{"formula": "atomic O coadsorbed with 6.2 preadsorbed I atoms per nm² on Mo(110)", "case": "A = 1.12 nm²", "xc": "rev-vdW-DF2", "net Bader charge of the adsorbate [e]": -1.07, "Δφ on adsorption [eV]": 0.04, "upper end of the adsorbate's harmonic vibrational spectrum [cm^-1]": 496}